- HfTa2V3N6 (P-6m2, #187): DFT (PBEsol) bulk modulus B 330 GPa